We ran HSE06-D3(BJ)//r2SCAN+rVV10 on the reaction Ge-H* + GaMe3 → Ge-Me* + GaHMe2 (ligand's swap with surface hydrogen) on Ge(100)-(2×1), with one H on each dimer atom (1.28 nm² cell) (remark: not checked against measurements) and found that its activation barrier from the adsorbed state is 1.21 eV, its saddle-point energy relative to the separated reactants is 0.57 eV, its reverse barrier from the adsorbed products is 1.18 eV and its ΔE‡_overall, largest rise from any state to a subsequent one, desorption step included is 1.21 eV.

We ran HSE06 on r2SCAN+rVV10 geometries on polar o-Hf₀.₅Zr₀.₅O₂ co-doped with cation-site La (6.25%) and anion-site H (3.12%) (zero stress, single Hf₁₅Zr₁₅La₂O₆₂H₂ SQS cell, homogeneous polarization switching with polar and spacer layers interchanged) (remark: not checked against measurements; the band's highest image may be no saddle; may be too low, as this method's own top may lie elsewhere; another path to the same state is lower) and found that its ferroelectric switching barrier is 47.3 meV per formula unit.

We ran PBEsol on rescaled r2SCAN geometries on migration of the Br interstitial in tungsten monocarbide (P6̄m2, no. 187) (resting state: Br_C + kicked-out C) (remark: not checked against measurements; the small cell strains the interstitial, raising its energy; the small cell strains the saddle, raising its energy; a lower path may have been missed) and found that its energy barrier to diffusion parallel to the (001) plane uncorrected for zero-point vibrations is 5.97 eV and its energy barrier to diffusion parallel to the (001) plane with zero-point vibrational energy from r2SCAN is 5.96 eV.

We ran r2SCAN+rVV10//rev-vdW-DF2 on the reaction Ir(C2H4)2(Cp)* → Ir(C2H4)(Cp)* + C2H4* on Ir(111) precovered with 1.9 (Cp) per nm² (simulation cell of 1.61 nm² in the surface plane) (remark: the same calculation in rev-vdW-DF2 missed its lab check on clean surfaces' barriers; the layer has a lower arrangement that the search missed; the barrier may be too high, as the path starts above the reactants' lowest state) and found that its E_TS − E_IS, with the adsorbed reactant as initial state is 1.41 eV and its E_TS relative to the gas-phase reactant is 0.18 eV.

We ran PBEsol on HSE06 geometries on N on O's site next to Sn on Hf's site in monoclinic HfO2 (P21/c) (charge +2, spin 1/2, on the O site with 3 Hf at a mean 2.08 Å, about C1 symmetry, nucleus: O with 1 N at 1.39 Å and 3 Hf at 2.25 to 2.28 Å, 1.39 Å from the atom with the most spin) and found that its ¹⁷O isotropic hyperfine coupling constant is -6.59 MHz, its ¹⁷O anisotropic hfi parameter (A∥ − a)/2 is -22.2 MHz, its ¹⁷O quadrupole coupling constant is -10.6 MHz and its net unpaired spin inside the atomic Voronoi polyhedron is 0.127 electrons.

We ran RPBE//r2SCAN+rVV10 on the reaction CCTBA → CO* + C11H10Co2O5* (dissociative adsorption) on bare W(110) (1.13 nm² cell) (remark: r2SCAN+rVV10 missed its lab check on barriers; a higher saddle may lie on the way; the saddle may be that of another motion) and found that its activation barrier from the adsorbed state is 2.29 eV, its saddle-point energy relative to the separated reactants is -1.59 eV and its activation energy for the back reaction is 0.48 eV.

We ran HSE06 on r2SCAN geometries on Ge (Fd-3m) doped with 0.781 at.% substitutional Pb (3.4×10²⁰ cm⁻³) (periodic neutral impurities, r2SCAN lattice of the undoped host, spin-orbit coupling neglected, conduction band minimum taken at the L point) (remark: not checked against measurements; other states lie between the host-like edges) and found that its theoretical doped-supercell band gap (filled to empty bands, sampled k-points) is 0.664 eV.

We ran harmonic transition-state theory on rev-vdW-DF2 on the reaction HCl* + O* → OH* + Cl* on Ru(0001) precovered with 9.8 O per nm² (1.02 nm² cell) (remark: this method missed its lab check on clean surfaces' barriers) and found that its log10 of the site-normalized forward rate constant in s⁻¹ at unit coverages, 200 °C is 11.9, its log10 of the site-normalized forward rate constant in s⁻¹ at unit coverages, 300 °C is 12.1, its log10 of the site-normalized forward rate constant in s⁻¹ at unit coverages, 400 °C is 12.2 and its log10 of the reverse reaction rate per site in s⁻¹ at unit coverages and 300 °C is 6.7.

When the gas-phase dissociative ionization e⁻ + Te(NH2)(OtBu) → Te(OtBu)⁺ + NH2 + 2 e⁻ is calculated with CCSD(T)//ωB97X-D3(BJ) (remark: not checked against measurements), the 0 K thermochemical threshold energy is 10.35 eV.

When the F-N pair (F off-centre on a vacant Mo site and interstitial N) in Mo (Im-3m) (108-site supercell, 2.76 Å apart, sharing 2 host neighbours, F beside 5 Mo, N beside 4 Mo) is calculated with r2SCAN (remark: not checked against measurements; may include binding to the vacancy beside F; the interaction reaches far, so further shells and periodic images may matter), the E_b (positive if bound) is 0.328 eV.

We ran RPBE//rev-vdW-DF2 on Al(acac)(CH3)2 adsorbed on Pt(111) (acac: acetylacetonate) (remark: the same calculation in rev-vdW-DF2 missed its lab check; a bond is so stretched that an adsorbate may be little more than its pieces; some starts fell apart, so it may be short-lived) and found that its chemisorption or physisorption energy (negative if bound) is 0.63 eV and its formation energy relative to Al(s), CH₄(g), H₂O(g) and H₂(g) is 6.42 eV.

We ran HSE06+rVV10 on r2SCAN+rVV10 geometries on one magnesium atom on free-standing monolayer 1H-MoTe₂ with one molybdenum vacancy (remark: not checked against measurements; leaving the opening costs more) and found that its through-plane migration barrier across the sheet from the landing site is 0.00 eV.

When an ordered monolayer of the phosphonic acid C4H11O3P (R-PO(OH)2 → RPO3H* + H*, R = butyl, H* on a surface anion) on adsorbate-free rutile-type SnO₂(110) is calculated with optB88-vdW on rev-vdW-DF2 geometries (remark: not checked against measurements; sensitive to the slab's thickness; a small difference, which magnifies errors; at one density or more, not every molecule is bonded to the surface; at one density or more, protons moved, so the layer isn't quite the equation's product; at one density or more, a proton has passed between the heads, so the equation gives their average form), the incremental reaction energy per added molecule (3.11 → 4.66 nm⁻², negative if exothermic) is -1.7 eV.

We ran ωB97M-V//ωB97X-D3(BJ) on the gas-phase dissociative ionization e⁻ + SbMe2(NEtMe) → SbMe2⁺ + NEtMe + 2 e⁻ (remark: not checked against measurements) and found that its 0 K thermochemical threshold energy is 9.66 eV.

We ran ωB97M-V/SMD//B3LYP-D4 on the second intermediate in the aqueous cleavage of the Hf-O bond of Hf(OH)3-OHf(OH)3 (a cluster model of HfO2) by F⁻ (2 further explicit waters, etchant at 1 mol/L, a path on which the metal first binds the new group; at this point: with the bond whole and a new group other than water on the metal) and found that its bond order (Wiberg) of the Hf–O linkage to the departing fragment is 0.46, its IAO-derived charge of the hafnium center is 1.73 e, its IAO charge q(O) of the leaving atom is -0.82 e and its Wiberg index of the Hf–F bond just formed is 0.59.

When the reaction O-H* + ZnEt2 → O-ZnEt* + C2H6 (first ligand exchange) on α-cristobalite SiO₂ (101) bearing 2.4 Me3SiO groups/nm² and 2.4 OH/nm² (periodic cell with a 1.63 nm² cross section) is calculated with transition-state theory on r2SCAN+rVV10 (remark: this method missed its lab check on barriers), the log10 of the number of barrier crossings per second per free site from the gas at 1 Torr and 100 °C is -1.5, the log10 of the number of barrier crossings per second per free site from the gas at 1 Torr and 200 °C is -1.4, the log10 of the number of barrier crossings per second per free site from the gas at 1 Torr and 300 °C is -1.3, the log10 of the number of barrier crossings per second per free site from the gas at 1 Torr and 400 °C is -1.1, the log10(k/s⁻¹) from the adsorbed state at 100 °C is 1.8 and the log10(k/s⁻¹) from the adsorbed state at 200 °C is 4.0.

When interstitial Ag in Si-rich a-SiN:H (13 at.% H) (charge: 0, configurational average over supercells) is calculated with r2SCAN (remark: the glass is a bond-switching model), the total spin magnetic moment at the top of the migration barrier is 1 μ_B, the shortest interatomic distance to Ag at the migration transition state is 2.06 Å and the host strain energy at the saddle point of the hop is 2.13 eV.

We ran PBEsol on the band of the O-H stretch of hydrogen-bonded OH bonded to Ga and In (one mode per cell) at the reacting site after the step O-MoO2Cl* + H2O → O-MoO2(OH)* + HCl (earlier: MoO2Cl2 binds at O-H and loses Cl as HCl) on amorphous InGaZnO₄ with 6.9 OH/nm² (lateral cell size 1.2 nm²) (remark: one small patch, and a learned potential made the glass; the product may have lower forms) and found that its mean bond distance of the stretching bonds is 0.988 Å.

When the H–N complex (Hᵢ–N_O) in hafnium(IV) silicate (I4₁/amd, no. 141) (charge +2, atom: Hf with 7 O at 2.01 to 2.43 Å and 1 N at 2.20 Å, 2.2 Å from the defect) is calculated with PBEsol ΔSCF on r2SCAN geometries (remark: such values missed their lab check, which had only other elements; the frozen core may make Hf's shifts 10 to 20% too large), the E_B(Hf 4f) − E_B(Hf 4f, perfect crystal) is 0.59 eV.

We ran r2SCAN+rVV10 on SiHCl₃ on a hydroxylated hexagonal La₂O₃(0001) slab with 10.0 surface OH per nm² (molecular adsorption, coverage 0.83 nm⁻²) (remark: one of several forms of this termination; the surface is metastable, as it has a lower form; at best metastable, as a reacted form is lower in r2SCAN+rVV10) and found that its substrate deformation energy E_def,sub is 1.71 eV, its adsorbate distortion energy is 3.29 eV, its interaction term of the adsorption energy, with adsorbate and surface in their deformed geometries is -7.19 eV, its nonlocal dispersion contribution to the adsorption energy is -0.45 eV, its zero-point vibrational energy difference upon adsorption is 0.05 eV and its highest harmonic wavenumber of the adsorbate is 2012 cm-1.

We ran r2SCAN on a Ti monovacancy (V_Ti) in rutile titanium(IV) oxide (M_tot = 1 μ_B at q = -3, M_tot = 0 μ_B at q = -4) (remark: one charge is never the lowest (negative U); one charge would lose its carrier to a band; depends on the cell's size) and found that its generalized coordinate change ΔQ, charge states -3/-4 is 2.49 amu^½ Å and its largest atom displacement on changing charge state, -3/-4 is 0.20 Å.

We ran rev-vdW-DF2 on r2SCAN+rVV10 geometries on the reaction Si-CH3 + CH3OH → Si-OCH3 + CH4 of one molecule with one Si-CH3 bond in organosilicate glass (SiCOH) with one methyl group to each Si (modelled as Si22C22O33H66) (at one 1.86 Å bond picked as typical, with the attacked Si bonded to 2 O and 2 C, and the leaving C to 3 H and 1 Si at angles of 110°, 111° and 112° to the bond) (remark: barely checked against measurements; the glass is a bond-switching model; probably about 0.2 eV too low, to judge by coupled cluster on molecules) and found that its transition-state energy relative to the gas-phase molecule and pristine glass is 1.92 eV and its E_act with respect to the molecule's most favorable state next to the bond is 2.16 eV.

When the removal of one surface atom as CH(g) on diamond(111), with one H on each top C atom, after adsorbing 2.3 H per nm² (0.88 nm² cell) is calculated with r2SCAN+rVV10 (remark: not checked against measurements; a rebuilt layer, which a real surface needn't reach; an upper bound), the E_removal (easiest site found, any ligands from the surface) is 10.04 eV.

We ran r2SCAN on an In atom (with a share of the trapped electrons; neighbours O at 2.13, 2.15 and 2.16 Å; nearest metal Ga at 2.64 Å; 1.73 Å from the defect) at an O vacancy with one H 2.3 Å away (charge -1; as H on metal; the missing O was bonded to 1 In and 2 Ga; the metals nearest to the vacant site are Ga at 1.7 Å, In at 1.7 Å, Ga at 2.2 Å, Zn at 3.2 Å and In at 3.2 Å) in a-In–Ga–Zn–O with cation ratio In:Ga:Zn = 2:1:1 (remark: a learned potential made the glass; it may ionize in a larger cell; metals trap two of the electrons, and in HSE06 such forms are almost never as stable as charge +1) and found that its n_s(defect) − n_s(no defect) within the same atom's sphere is 0.18.

We ran r2SCAN+rVV10 on the reaction O-H* + WF6 → O-WF5* + HF (first ligand exchange) on hydroxylated bixbyite Y₂O₃(111) (3.1 bridging OH nm⁻²) (1.94 nm² slab cell) (remark: a more strongly bound state lies off this path) and found that its zero-point energy correction to the adsorption energy before reaction is 0.06 eV.

When a 6-layer stack of BN in Ab Bc Ca Ab Bc Ca stacking (sites labeled bottom to top, uppercase for anions and lowercase for cations) is calculated with optB86b-vdW (remark: not checked against measurements; this method probably binds layers somewhat too strongly), the binding energy per pair of adjacent layers is 25.64 meV/Å².

We ran r2SCAN+rVV10 on a 4-atom Re nanocluster on a single-layer 1T-HfS₂ nanosheet (best structure from the search, no reaction with the substrate) (remark: this method missed its lab check; rests on an intact structure that is metastable against reacting with the surface) and found that its E_b = [n E_adatom/slab − E_cluster/slab − (n − 1) E_slab]/n is 0.73 eV, its energy per atom relative to the bulk metal is 3.38 eV, its cluster binding energy per atom with respect to atoms in vacuum (> 0 if bound) is 4.58 eV and its reaction energy for dissociation into adsorbed fragments of 2 and 2 atoms is 3.58 eV.

When the removal of one surface atom as SiO(g) on (0001̄) face of 4H-SiC with one H on each top C atom, after adsorbing 1.0 O atoms per nm² (lateral cell area of 0.98 nm²) is calculated with RPBE//r2SCAN+rVV10 (remark: not checked against measurements; a rebuilt layer, which a real surface needn't reach; an upper bound; on the hexagonally stacked one of this polytype's two terraces), the E_removal (easiest site found, any ligands from the surface) is 6.95 eV.

When gallium(III) antimonide (F4̄3m, no. 216) (tensile axis [100], superimposed isotropic tension held at 2 GPa, remaining stresses relaxed, with the hydrostatically expanded crystal as the stress and strain reference) is calculated with HSE06 on r2SCAN geometries (remark: on a coarse k-mesh that may miss the band edges), the bandgap at the r2SCAN peak stress is 0.00 eV.

When the reaction Cl(g) → Cl(surface) on initially clean Co(0001) after adsorption of 1.6 Cl atoms per nm² (lateral cell area of 0.63 nm²) is calculated with rev-vdW-DF2//r2SCAN+rVV10 (remark: r2SCAN+rVV10 missed its lab check), the mean energy change of the reaction on going from zero to this coverage is -3.77 eV.

When C substituting for O (C_O) in α-aluminum(III) oxide (R3̄c, no. 167) (M_tot = 2 μ_B at q = 0, M_tot = 1 μ_B at q = -1) is calculated with HISS (remark: such barriers missed their lab check, and real ones can be far lower), the classical electron capture barrier at charge 0 from the configuration coordinate diagram is 1.99 eV, the Marcus barrier height for electron trapping at the defect with charge 0 is 1.96 eV and the Marcus barrier for hole capture in charge state -1 is 1.35 eV.

We ran harmonic transition-state theory on rev-vdW-DF2 on the reaction ZrCp2Cl2* → ZrCpCl2* + (Cp)* on Si-terminated ZrSi2(021) (axes c < a < b) (remark: this method missed its lab check on barriers; the barrier may be far too high, as the path may not begin at the reactant's lowest pose; the saddle is mainly another motion than the bond's breaking) and found that its log10(k_f/s⁻¹) at 200 °C is 3.1, its log10(k_f/s⁻¹) at 300 °C is 4.8, its log10(k_f/s⁻¹) at 400 °C is 6.0, its log10 of the reverse reaction rate per site in s⁻¹ at unit coverages and 300 °C is -3.8 and its log₁₀ of the surface reaction probability per collision from the gas phase at 300 °C is -4.2.